Computed values

compound	space group	case	method	result
ZnAl2O4 spinel	Fd-3m	-1% biaxial strain in the (110) plane	optB88-vdW	elastic strain energy 2.358 meV per atom; average in-plane normal stress (+ tensile, − compressive) -3.949 GPa
Mg2Cd2SSe3	P3m1	-1% biaxial strain in the (11-20) plane	PET-MAD-S 1.6+D3(BJ) (machine-learned potential)	elastic strain energy 1.049 meV per atom; average in-plane normal stress (+ tensile, − compressive) -0.662 GPa
CdSb₂	#98	biaxial ε∥ = +0.75%, (110) plane	MACE-MPA-0 (machine-learned potential)	elastic strain energy 0.693 meV per atom; average in-plane normal stress (+ tensile, − compressive) 0.433 GPa
ε-InSe	-	+3.38% shear deformation between [1-100] and [0001]	DFT (LDA)	elastic strain energy 1.115 meV per atom; σ_shear 0.363 GPa